When orthorhombic PbSiSn₂ (space group No. 25) (biaxially strained by -1.5% in the (001) plane) is calculated with MACE-MPA-0 (machine-learned potential), the energy relative to the unstrained cell is 1.598 meV/atom and the mean in-plane stress, positive in tension is -0.532 GPa.
We ran PET-MAD-S 1.6 (machine-learned potential) on tetragonal ordered In₀.₂₅Ga₀.₂₅Al₀.₅N (space group No. 82) (ε_[100] = +2.4%, uniaxial) and found that its energy relative to the unstrained cell is 3.627 meV/atom and its uniaxial stress, positive in tension is 4.283 GPa.
When InGaN2 (space group P-4m2) (+3.6% shear strain between [110] and [001]) is calculated with PET-OMat-S (machine-learned potential), the energy relative to the unstrained cell is 5.772 meV/atom and the shear stress is 3.726 GPa.
When cubic Cs₄S₄Se (space group No. 215) (biaxially strained by +3% in the (111) plane) is calculated with PBEsol, the energy relative to the unstrained cell is 3.719 meV/atom and the mean in-plane stress, positive in tension is 0.520 GPa.